| Formula | Symmetry | Case | Functional | Result |
|---|---|---|---|---|
| Ti6C5O | C2/m, no. 12 | (0 1 0)-oriented surface, t_film = 13.6 Å | LDA | density of electronic states g(E) within roughly 0.2 eV on either side of the Fermi level 0.392 states/eV per atom |
| Be12Cd4Zn8Te23Br | P3m1 | - | HSE06 | calculated gap between the highest occupied and lowest unoccupied levels 0.000 eV |